Relaxed structures from a DFT study of P on In's site near the interface of Al2O3 on In-terminated InP(001)

They can include metastable forms and reference structures, such as a clean host or a free molecule. Learned potentials proposed many of the starting structures, and made any amorphous part.

A periodic cell (Al58H2In55O98P49, charge +2), relaxed in r2SCAN:
262
Lattice="11.8136 0 0 0 11.8136 0 0.3338 0.4991 31.6408" pbc="T T T"
In 0.506 0.157 0.05
In 6.435 5.703 -0.002
In 8.972 3.056 0.131
O 7.827 10.839 0.127
In 2.74 3.293 0.209
In 11.503 6.274 0.16
In 6.01 0.047 0.422
In 8.879 9.208 0.862
In 2.902 9.087 0.987
P 4.504 4.742 1.556
P 7.387 1.781 1.681
P 10.268 4.649 1.714
P 1.553 1.704 1.843
P 7.299 7.458 1.789
P 10.618 10.769 1.807
P 1.333 7.408 1.855
P 4.509 10.636 2.06
In 8.948 0.301 3.131
In 5.889 3.269 3.132
In 11.822 3.206 3.162
In 3.054 6.072 3.2
In 8.838 6.086 3.287
In 5.943 8.97 3.346
In 11.825 9.125 3.281
In 2.956 0.323 3.438
P 7.495 10.569 4.639
P 10.345 1.762 4.707
P 1.542 4.621 4.684
P 4.577 1.771 4.784
P 7.371 4.593 4.783
P 4.399 7.574 4.793
P 10.345 7.63 4.75
P 1.473 10.558 4.839
In 0.077 6.14 6.135
In 6.02 0.16 6.165
In 11.792 0.31 6.203
In 3.01 3.193 6.204
In 8.928 3.172 6.231
In 5.923 6.109 6.221
In 8.857 9.121 6.205
In 2.964 9.084 6.26
P 10.394 4.688 7.645
P 1.529 1.7 7.667
P 4.493 4.615 7.715
P 1.456 7.627 7.703
P 7.426 7.612 7.664
P 4.485 10.588 7.659
P 7.592 1.525 7.842
P 10.206 10.737 7.84
In 3.001 0.228 9.14
P 8.904 0.227 9.147
In 11.82 3.155 9.078
In 2.977 6.12 9.141
In 8.934 6.159 9.122
In 5.973 9.122 9.088
In 5.974 3.149 9.218
In 11.803 9.101 9.216
P 10.218 1.522 10.447
P 7.598 10.742 10.445
P 4.452 1.701 10.63
P 1.463 4.63 10.602
P 7.469 4.68 10.582
P 4.509 7.614 10.574
P 1.521 10.56 10.601
P 10.377 7.585 10.661
In 2.971 9.022 12.042
In 6.014 0.313 12.08
In 2.953 3.19 12.09
In 8.877 3.181 12.069
In 5.994 6.154 12.071
In 8.938 9.116 12.091
In 11.822 11.953 12.102
In 11.868 6.094 12.159
P 4.51 10.514 13.386
P 1.434 1.732 13.522
P 4.524 4.637 13.491
P 7.469 1.749 13.573
P 10.389 4.585 13.592
P 1.512 7.621 13.603
P 7.441 7.638 13.553
P 10.312 10.582 13.601
In 3.013 11.995 14.834
In 3.101 6.132 14.956
In 5.966 9.174 14.997
In 8.942 0.344 15.145
In 5.943 3.189 15.068
In 8.949 6.138 15.096
In 11.675 8.984 15.088
In 11.703 3.029 15.194
P 4.727 1.321 16.341
P 1.806 4.41 16.337
P 1.397 10.659 16.305
P 4.575 7.582 16.494
P 7.313 10.731 16.47
P 7.48 4.567 16.578
P 10.497 7.412 16.682
P 10.509 1.47 16.777
In 2.888 9.089 17.547
In 3.145 2.646 17.644
In 8.872 9.092 17.558
In 6.395 6.411 17.918
In 8.926 2.917 18.126
In 1.524 5.709 18.375
O 1.422 7.765 18.362
In 6.103 12.095 18.454
O 7.304 8.101 18.595
In 0.965 11.743 18.603
O 1.555 1.925 18.836
O 7.764 1.398 19.145
O 4.404 3.335 19.132
O 2.648 10.398 19.184
H 9.507 4.046 19.294
O 8.554 10.256 19.373
O 4.347 0.726 19.726
O 3.277 5.97 19.66
O 5.582 10.234 19.782
O 0.712 4.581 19.933
O 5.99 5.875 19.931
Al 0.814 8.345 19.875
O 11.136 9.24 19.937
Al 7.094 9.291 19.903
Al 4.576 4.818 19.986
Al 1.101 2.864 20.261
Al 10.008 10.702 20.347
Al 3.956 10.894 20.296
O 11.586 11.668 20.274
Al 4.373 2.244 20.755
O 11.788 7.073 20.84
Al 7.923 1.438 20.955
O 11.374 2.464 20.997
O 2.243 8.365 20.977
O 6.222 2.21 21.129
O 2.576 2.92 21.238
Al 3.05 6.841 21.182
O 9.496 0.491 21.326
Al 0.402 5.502 21.41
O 7.1 8.258 21.389
Al 6.167 6.725 21.521
O 4.705 4.043 21.573
Al 10.787 8.425 21.625
O 8.49 3.08 21.707
O 9.453 9.68 21.72
Al 11.33 0.811 21.861
O 3.147 10.668 21.945
Al 10.216 3.266 22.12
Al 6.689 3.684 22.14
O 2.081 5.652 22.117
O 4.509 6.916 22.111
O 7.256 11.962 22.128
O 4.241 1.164 22.336
O 10.842 4.922 22.361
O 6.875 5.458 22.544
Al 2.1 9.294 22.539
O 1.207 0.919 22.57
Al 3.024 4.072 22.595
O 0.277 9.154 22.636
O 9.726 7.429 22.659
Al 8.329 8.632 22.738
Al 5.912 1.072 22.824
Al 8.893 11.512 23.017
Al 2.817 12.129 23.01
O 10.777 11.516 23.281
O 10.932 2.314 23.435
O 6.434 2.69 23.583
Al 10.158 6.039 23.639
O 2.8 8.1 23.706
O 1.548 3.749 23.752
O 4.094 4.748 23.875
O 8.434 10.023 23.93
Al 1 2.055 23.972
Al 3.742 6.562 23.995
Al 11.745 10.281 24.001
O 8.746 1.141 24.148
O 7.511 7.734 24.063
O 1.768 10.363 24.2
Al 7.138 6.038 24.258
O 8.853 5.213 24.444
O 2.748 1.25 24.547
O 6.079 0.445 24.592
O 11.644 6.378 24.566
Al 7.252 1.755 24.819
Al 1.106 5.12 24.868
O 5.247 6.856 24.856
Al 10.224 1.641 25.085
Al 2.353 8.972 25.197
Al 8.103 8.974 25.343
O 12.013 1.444 25.418
Al 4.98 4.532 25.387
O 6.712 4.771 25.423
O 2.543 5.977 25.371
O 10.947 9.584 25.404
O 6.304 9.585 25.627
O 9.387 7.613 25.764
Al 8.448 4.144 25.897
Al 11.306 7.787 25.865
O 10.145 3.332 25.965
Al 3.639 1.395 26.073
O 4.561 2.956 26.14
Al 5.362 8.17 26.058
Al 6.026 11.262 26.066
O 7.749 2.518 26.269
O 1.197 8.331 26.343
O 3.677 8.754 26.317
O 0.988 4.295 26.449
O 9.676 0.483 26.492
O 4.513 11.818 26.762
O 8.55 9.739 26.938
Al 10.221 10.537 26.89
Al 0.702 0.99 27.005
O 4.45 5.324 27.001
Al 2.575 5.094 27.142
Al 11.353 3.605 27.237
O 11.057 6.549 27.186
Al 9.29 6.656 27.241
O 6.538 7.46 27.244
O 12.016 11.186 27.233
O 2.343 1.449 27.319
O 8.613 5.057 27.439
O 6.884 12.102 27.417
Al 8.377 1.298 27.597
Al 2.56 8.106 27.714
Al 4.772 3.651 27.896
O 11.497 2.015 28.055
O 1.898 6.445 28.092
Al 5.523 6.33 28.252
Al 7.647 8.861 28.29
O 3.029 3.806 28.38
O 10.788 9.43 28.427
Al 12.059 6.152 28.542
O 4.134 7.573 28.501
Al 5.342 12.183 28.537
O 4.846 2.086 28.637
O 6.13 4.629 28.632
O 8.823 7.474 28.679
O 6.095 9.69 28.681
O 8.57 2.688 28.775
O 11.639 4.451 28.819
O 1.975 9.538 28.832
Al 0.381 10.38 28.766
Al 3.03 1.93 28.945
Al 7.86 4.261 28.902
O 9.168 12.123 29.047
Al 10.609 1.242 29.416
O 3.649 11.959 29.353
Al 5.14 8.554 29.574
Al 10.009 8.395 29.688
O 11.477 7.128 29.806
O 8.478 9.541 29.814
O 6.067 7.078 29.936
O 11.767 11.736 29.887
Al 2.99 10.505 29.961
Al 7.995 11.207 30
O 6.405 12.048 30.022
O 1.725 2.18 30.172
Al 0.537 3.512 30.169
O 8.1 4.842 30.613
O 10.892 2.495 30.736
O 4.132 9.369 30.716
H 4.3 2.996 30.894
O 1.251 4.747 31.215
O 2.074 10.832 31.423
O 10.349 8.396 31.454

A periodic cell (Al58H2In55O98P49), relaxed in r2SCAN:
262
Lattice="11.8136 0 0 0 11.8136 0 0.3338 0.4991 31.6408" pbc="T T T"
In 6.453 5.723 0.005
In 0.508 0.136 0.076
In 8.983 3.052 0.146
O 7.894 10.852 0.109
In 2.753 3.308 0.228
In 11.5 6.295 0.167
In 6.066 0.045 0.426
In 8.927 9.235 0.914
In 2.945 9.089 1.008
P 4.515 4.762 1.546
P 7.411 1.782 1.707
P 10.282 4.645 1.699
P 1.534 1.719 1.831
P 1.355 7.412 1.843
P 7.313 7.496 1.774
P 10.645 10.786 1.87
P 4.553 10.65 2.048
In 5.89 3.285 3.144
In 8.963 0.313 3.213
In 11.805 3.192 3.201
In 3.061 6.077 3.219
In 8.845 6.095 3.258
In 0.049 9.111 3.32
In 2.968 0.337 3.398
In 5.988 9.01 3.381
P 1.537 4.622 4.685
P 7.375 4.643 4.748
P 10.363 7.585 4.721
P 7.511 10.589 4.715
P 4.538 1.792 4.752
P 10.353 1.772 4.781
P 4.422 7.597 4.778
P 1.541 10.565 4.809
In 11.813 0.228 6.232
In 6.014 0.266 6.2
In 2.993 3.196 6.221
In 0.072 6.122 6.168
In 5.939 6.14 6.228
In 8.955 9.106 6.225
In 8.847 3.191 6.262
In 3.008 9.104 6.275
P 1.517 1.702 7.687
P 4.448 4.684 7.696
P 10.382 4.675 7.676
P 1.525 7.593 7.688
P 7.442 7.635 7.676
P 4.513 10.61 7.687
P 7.417 1.714 7.793
P 10.385 10.556 7.775
P 8.934 0.247 9.149
In 11.809 3.144 9.145
In 6.02 9.161 9.143
In 3.007 0.245 9.166
In 5.923 3.228 9.161
In 3.001 6.149 9.168
In 8.925 6.165 9.151
In 11.881 9.065 9.159
P 10.28 1.585 10.594
P 4.467 1.741 10.64
P 1.479 4.664 10.621
P 7.438 4.695 10.621
P 4.531 7.638 10.618
P 1.516 10.575 10.628
P 7.595 10.714 10.553
P 10.407 7.608 10.653
In 11.839 0.199 12.137
In 6.031 0.315 12.063
In 2.973 3.219 12.091
In 8.909 3.205 12.072
In 5.994 6.17 12.133
In 2.99 9.07 12.057
In 8.95 9.119 12.089
In 11.864 6.131 12.157
P 4.512 10.565 13.427
P 1.478 1.777 13.564
P 7.467 1.781 13.583
P 10.393 4.628 13.617
P 4.482 4.67 13.566
P 1.528 7.644 13.613
P 7.511 7.623 13.611
P 10.354 10.557 13.639
In 3.048 0.254 14.862
In 3.007 6.126 15.044
In 6 9.185 14.951
In 8.919 0.307 15.082
In 5.932 3.194 15.072
In 8.954 6.088 15.147
In 11.783 9.025 15.126
In 11.839 3.188 15.173
P 1.435 10.748 16.347
P 4.63 1.472 16.434
P 4.619 7.597 16.426
P 7.282 10.77 16.468
P 7.432 4.585 16.627
P 1.565 4.701 16.583
P 10.41 1.649 16.671
P 10.494 7.445 16.735
In 2.979 9.124 17.445
In 8.821 9.12 17.542
In 3.035 2.928 17.647
In 6.32 6.436 17.957
In 0.337 0.41 18.181
In 8.834 2.991 18.171
O 1.486 7.957 18.345
In 6.03 0.347 18.453
In 0.485 6.16 18.461
O 7.293 8.111 18.598
O 1.495 2.022 18.776
O 7.761 1.402 19.14
O 4.42 3.308 19.146
H 9.586 4.075 19.291
O 2.648 10.155 19.3
O 8.597 10.245 19.356
O 4.291 0.673 19.748
O 3.329 5.975 19.66
Al 1.287 8.999 19.735
O 5.603 10.239 19.801
O 0.665 4.584 19.905
Al 7.114 9.295 19.917
Al 4.558 4.815 19.989
O 6.033 5.821 19.958
O 11.388 9.334 19.976
O 11.519 11.779 20.105
Al 1.084 2.905 20.234
Al 10.072 10.656 20.323
Al 3.947 10.838 20.319
O 11.697 6.936 20.618
Al 4.342 2.222 20.738
Al 7.923 1.41 20.953
O 11.369 2.459 21
O 6.211 2.167 21.118
Al 3.036 6.792 21.139
O 2.229 8.318 21.087
O 2.558 2.917 21.221
O 9.49 0.444 21.331
Al 0.395 5.483 21.392
O 7.116 8.229 21.38
Al 6.154 6.709 21.532
Al 10.926 8.328 21.488
O 4.709 4.006 21.578
O 9.531 9.539 21.602
O 8.489 3.051 21.694
Al 11.335 0.793 21.801
O 3.147 10.632 21.983
Al 10.215 3.247 22.131
Al 6.648 3.665 22.119
O 2.061 5.632 22.129
O 4.491 6.893 22.131
O 7.258 11.941 22.131
O 4.23 1.157 22.336
O 10.872 4.878 22.397
O 1.202 0.891 22.546
O 6.869 5.431 22.547
Al 3.018 4.058 22.586
O 9.82 7.376 22.624
Al 2.12 9.24 22.618
Al 8.429 8.561 22.676
O 0.3 9.049 22.667
Al 5.905 1.055 22.807
Al 8.905 11.51 23.009
Al 2.813 12.114 22.996
O 10.8 11.457 23.211
O 10.926 2.285 23.444
O 6.44 2.665 23.568
Al 10.188 6.011 23.646
O 1.562 3.708 23.761
O 2.838 8.086 23.782
O 4.1 4.726 23.87
O 8.497 9.975 23.857
Al 0.987 2.022 23.957
Al 3.769 6.544 23.974
O 7.565 7.696 24.018
Al 11.726 10.211 23.974
O 8.759 1.109 24.152
Al 7.159 6.011 24.247
O 1.744 10.321 24.23
O 8.87 5.183 24.443
O 2.742 1.21 24.544
O 6.087 0.421 24.579
O 11.665 6.345 24.592
Al 7.257 1.732 24.801
Al 1.127 5.086 24.868
O 5.271 6.837 24.851
Al 10.228 1.629 25.098
Al 2.357 8.96 25.25
Al 8.129 8.948 25.288
O 12.015 1.411 25.413
Al 4.983 4.522 25.385
O 6.72 4.749 25.417
O 2.562 5.939 25.384
O 10.95 9.553 25.409
O 6.319 9.558 25.578
O 9.4 7.581 25.756
Al 8.452 4.124 25.899
Al 11.318 7.753 25.873
O 10.151 3.311 25.978
Al 5.369 8.156 26.047
Al 3.647 1.371 26.062
O 4.567 2.937 26.13
Al 6.037 11.232 26.052
O 7.761 2.492 26.249
O 1.201 8.304 26.382
O 3.69 8.734 26.362
O 9.683 0.458 26.487
O 0.997 4.262 26.451
O 4.523 11.79 26.742
O 8.548 9.718 26.895
Al 10.226 10.512 26.883
Al 0.714 0.96 26.997
O 4.461 5.304 27.004
Al 2.581 5.069 27.143
Al 11.367 3.577 27.243
O 11.058 6.521 27.198
Al 9.292 6.636 27.24
O 6.527 7.445 27.241
O 12.028 11.158 27.238
O 2.353 1.423 27.311
O 8.607 5.041 27.44
O 6.896 12.076 27.403
Al 8.382 1.281 27.593
Al 2.562 8.069 27.749
Al 4.782 3.624 27.894
O 11.505 1.981 28.046
O 1.892 6.408 28.108
Al 5.523 6.313 28.261
Al 7.626 8.855 28.253
O 3.041 3.776 28.372
O 10.778 9.416 28.419
O 4.123 7.527 28.542
Al 5.355 12.139 28.533
O 4.858 2.051 28.622
O 6.125 4.613 28.644
Al 12.052 6.121 28.561
O 6.052 9.681 28.616
O 8.811 7.469 28.661
O 8.533 2.67 28.763
O 11.641 4.417 28.822
Al 0.381 10.351 28.773
Al 3.039 1.902 28.942
Al 7.855 4.25 28.912
O 1.972 9.506 28.858
O 9.192 12.117 29.033
O 3.657 11.928 29.338
Al 10.642 1.21 29.423
Al 5.144 8.545 29.566
Al 9.983 8.394 29.68
O 11.443 7.101 29.81
O 8.444 9.537 29.765
O 6.101 7.088 29.923
O 11.778 11.698 29.901
Al 2.995 10.487 29.977
Al 8.027 11.206 29.997
O 6.424 12.016 30.018
O 1.721 2.145 30.151
Al 0.55 3.487 30.178
O 8.108 4.837 30.614
O 10.896 2.474 30.729
O 4.15 9.36 30.717
H 4.277 2.987 30.883
O 1.268 4.738 31.193
O 10.363 8.449 31.431
O 2.1 10.829 31.443

A periodic cell (Al58H2In55O98P49, charge +2), relaxed in r2SCAN:
262
Lattice="11.8136 0 0 0 11.8136 0 0.3338 0.4991 31.6408" pbc="T T T"
In 0.522 0.152 0.05
In 6.454 5.7 -0.002
In 8.986 3.041 0.121
O 7.839 10.828 0.124
In 2.754 3.284 0.2
In 11.504 6.276 0.159
In 6.023 0.041 0.415
In 8.895 9.208 0.869
In 2.924 9.085 0.996
P 4.514 4.743 1.558
P 7.399 1.777 1.683
P 10.275 4.645 1.714
P 1.565 1.705 1.849
P 7.314 7.459 1.797
P 10.632 10.771 1.817
P 1.341 7.41 1.858
P 4.526 10.641 2.069
In 8.959 0.305 3.137
In 5.902 3.271 3.132
In 11.838 3.214 3.161
In 3.063 6.075 3.202
In 8.851 6.087 3.292
In 11.839 9.128 3.29
In 2.97 0.33 3.442
In 5.96 8.975 3.351
P 10.355 1.773 4.712
P 1.548 4.633 4.696
P 7.505 10.579 4.654
P 4.587 1.782 4.796
P 7.379 4.599 4.79
P 4.407 7.584 4.796
P 10.355 7.636 4.762
P 1.484 10.569 4.849
In 6.029 0.171 6.178
In 11.804 0.327 6.207
In 3.02 3.209 6.211
In 8.941 3.184 6.237
In 5.931 6.122 6.223
In 0.086 6.152 6.153
In 8.867 9.13 6.215
In 2.981 9.099 6.266
P 1.536 1.719 7.679
P 4.5 4.638 7.725
P 10.394 4.702 7.665
P 1.472 7.648 7.715
P 7.428 7.626 7.675
P 4.494 10.602 7.68
P 7.603 1.54 7.858
P 10.215 10.758 7.85
In 11.833 3.177 9.093
In 8.925 6.171 9.139
In 5.984 9.136 9.108
P 8.915 0.243 9.162
In 3.007 0.251 9.153
In 5.985 3.174 9.223
In 2.994 6.149 9.158
In 11.821 9.131 9.219
P 10.226 1.54 10.468
P 7.612 10.758 10.468
P 4.46 1.732 10.637
P 1.469 4.666 10.613
P 7.451 4.708 10.616
P 4.523 7.638 10.611
P 1.524 10.593 10.624
P 10.389 7.61 10.651
In 6.021 0.343 12.081
In 2.97 3.234 12.092
In 8.876 3.2 12.072
In 5.978 6.17 12.137
In 2.983 9.062 12.062
In 8.966 9.126 12.098
In 11.825 11.984 12.133
In 11.868 6.138 12.162
P 4.521 10.561 13.402
P 1.444 1.786 13.523
P 7.467 1.78 13.59
P 10.393 4.611 13.584
P 4.476 4.673 13.562
P 1.523 7.647 13.61
P 7.495 7.642 13.58
P 10.344 10.568 13.639
In 3.037 0.265 14.838
In 5.998 9.195 14.966
In 8.917 0.314 15.112
In 5.922 3.204 15.09
In 3.007 6.133 15.055
In 8.957 6.098 15.133
In 11.781 9.027 15.142
In 11.829 3.189 15.187
P 1.441 10.757 16.328
P 4.621 1.465 16.415
P 4.618 7.603 16.424
P 7.283 10.771 16.473
P 7.44 4.596 16.611
P 1.572 4.696 16.575
P 10.415 1.65 16.679
P 10.501 7.44 16.721
In 2.986 9.14 17.451
In 8.83 9.115 17.553
In 3.035 2.916 17.656
In 6.324 6.438 17.963
In 0.35 0.398 18.198
In 8.835 2.992 18.189
O 1.476 7.981 18.323
In 6.031 0.341 18.48
In 0.563 6.148 18.5
O 7.287 8.12 18.589
O 1.489 2.025 18.773
O 7.763 1.402 19.136
O 4.421 3.315 19.135
H 9.578 4.105 19.278
O 2.636 10.173 19.289
O 8.592 10.252 19.347
O 4.283 0.683 19.734
O 3.293 5.973 19.654
Al 1.278 9.007 19.733
O 5.601 10.253 19.788
O 0.663 4.572 19.917
O 6.008 5.833 19.948
Al 7.112 9.299 19.92
Al 4.538 4.82 19.988
O 11.376 9.331 19.96
O 11.518 11.777 20.107
Al 1.081 2.893 20.246
Al 10.065 10.659 20.327
Al 3.939 10.848 20.32
O 11.715 6.934 20.61
Al 4.343 2.225 20.744
Al 7.921 1.41 20.96
O 11.359 2.456 20.996
O 6.209 2.167 21.11
Al 3.026 6.794 21.143
O 2.232 8.326 21.073
O 2.56 2.913 21.22
O 9.486 0.44 21.331
Al 0.392 5.479 21.404
O 7.109 8.23 21.375
Al 6.149 6.71 21.532
Al 10.922 8.325 21.481
O 4.704 4.007 21.571
O 9.524 9.532 21.592
O 8.487 3.051 21.688
Al 11.326 0.798 21.819
O 3.142 10.633 21.974
Al 10.21 3.248 22.134
Al 6.647 3.664 22.118
O 2.058 5.632 22.133
O 4.485 6.889 22.124
O 7.254 11.941 22.133
O 4.23 1.149 22.33
O 10.868 4.877 22.399
O 1.2 0.893 22.546
O 6.866 5.431 22.539
Al 3.015 4.057 22.591
O 9.821 7.373 22.616
Al 2.118 9.241 22.614
Al 8.427 8.559 22.675
O 0.298 9.052 22.654
Al 5.902 1.05 22.816
Al 8.899 11.511 23.017
Al 2.81 12.11 22.998
O 10.794 11.454 23.213
O 10.923 2.274 23.436
O 6.438 2.663 23.565
Al 10.186 6.014 23.649
O 1.558 3.708 23.761
O 2.837 8.084 23.776
O 4.101 4.725 23.868
O 8.498 9.972 23.857
Al 0.989 2.021 23.96
Al 3.768 6.542 23.974
O 7.564 7.695 24.017
Al 11.726 10.208 23.97
O 8.754 1.109 24.161
Al 7.159 6.008 24.243
O 1.746 10.321 24.221
O 8.868 5.182 24.441
O 2.742 1.211 24.543
O 6.082 0.425 24.587
O 11.666 6.348 24.59
Al 7.251 1.738 24.809
O 5.273 6.832 24.849
Al 1.126 5.088 24.869
Al 10.226 1.629 25.101
Al 2.361 8.961 25.245
Al 8.133 8.948 25.29
O 12.013 1.418 25.416
Al 4.982 4.526 25.385
O 6.72 4.747 25.415
O 2.566 5.936 25.384
O 10.953 9.554 25.408
O 6.325 9.56 25.587
O 9.401 7.581 25.752
Al 8.452 4.124 25.895
Al 11.323 7.755 25.869
O 10.149 3.31 25.977
Al 5.375 8.153 26.043
Al 3.647 1.374 26.06
O 4.564 2.942 26.135
Al 6.038 11.234 26.057
O 7.756 2.494 26.262
O 1.206 8.307 26.381
O 3.696 8.733 26.358
O 9.686 0.462 26.5
O 0.996 4.269 26.456
O 4.525 11.797 26.752
O 8.555 9.714 26.904
Al 10.231 10.511 26.882
Al 0.713 0.965 26.997
O 4.464 5.307 27.01
Al 2.584 5.072 27.141
Al 11.364 3.583 27.242
O 11.059 6.527 27.196
Al 9.294 6.637 27.235
O 6.53 7.45 27.25
O 12.028 11.162 27.236
O 2.353 1.428 27.312
O 8.61 5.041 27.438
O 6.895 12.076 27.413
Al 8.382 1.281 27.598
Al 2.57 8.074 27.745
Al 4.783 3.632 27.895
O 11.514 1.991 28.058
O 1.904 6.412 28.108
Al 5.523 6.316 28.262
Al 7.641 8.849 28.262
O 3.039 3.782 28.383
O 10.786 9.417 28.427
Al 12.062 6.129 28.549
O 4.13 7.539 28.548
Al 5.349 12.155 28.527
O 4.859 2.063 28.632
O 6.131 4.617 28.65
O 8.821 7.463 28.665
O 6.085 9.683 28.657
O 8.56 2.673 28.777
O 11.641 4.428 28.827
Al 0.388 10.355 28.767
Al 3.041 1.909 28.934
Al 7.861 4.25 28.902
O 1.979 9.512 28.857
O 9.178 12.114 29.053
O 3.655 11.939 29.345
Al 10.629 1.213 29.416
Al 5.153 8.546 29.578
Al 9.999 8.383 29.679
O 11.471 7.109 29.808
O 8.466 9.528 29.794
O 6.097 7.082 29.94
O 11.781 11.71 29.895
Al 2.999 10.491 29.97
Al 8.002 11.193 29.995
O 6.41 12.028 30.02
O 1.743 2.162 30.177
Al 0.552 3.493 30.168
O 8.114 4.834 30.615
O 10.908 2.471 30.739
O 4.154 9.368 30.728
H 4.328 2.981 30.909
O 1.26 4.728 31.22
O 10.349 8.397 31.446
O 2.097 10.833 31.439
